According to LDA, AlNiZr(10-10) surface [P-62m] (11.9 Å film) has a DOS within ~0.2 eV of E_F of 0.717 states/eV per atom.
At the PBE level, a neutral Ti-on-Hf antisite (TiHf) in TiHf2C3 [P-3m1] (24-atom cell) shows a DOS within ~0.4 eV of E_F of 0.156 states/eV per atom.
At the PBE level, PtIrGe2(0 1 0) surface [Pmc21] (12.5 Å film) shows a DOS within ~0.2 eV of E_F of 0.232 states/eV per atom.
According to PBE, Ti2CO2(1 0 0) surface [I-4m2] (9.8 Å film) has an ionization potential (IP) of 4.34 eV.